tetragonal LaSi2 (lanthanum disilicide) (I4_1/amd), ideal stoichiometry; PBEsol + transition-state theory with r2SCAN vibrations (remark: the same calculation in r2SCAN missed its lab check on diffusion in compounds; leaves out a mechanism that could be faster; a lower path may exist); Arrhenius activation energy at 300 °C of the net-transport (not tracer) diffusivity of La (along c) 3.87 eV; log10 of the net-transport (not tracer) diffusivity of La in cm²/s at 100 °C (along c) -53.3; log10 of the net-transport (not tracer) diffusivity of La in cm²/s at 300 °C (along c) -34.9; log10 of the net-transport (not tracer) diffusivity of La in cm²/s at 400 °C (along c) -29.9